PW91 predicts that HfZrTi2O8 (P2) (remark: doubtful: it includes the strain energy of another functional's geometry) has an energy of mixing from ZrTiO4 and HfTiO4 in the Pnc2 structure of 0.406 meV/atom.